DFT (r2SCAN) run on orthorhombic Ba3O2F in #71 finished: mean atoms-in-molecules (AIM) basin volume for Ba = 26.3 Å^3, mean atoms-in-molecules (AIM) basin volume for O = 16.7 Å^3, mean atoms-in-molecules (AIM) basin volume for F = 14.7 Å^3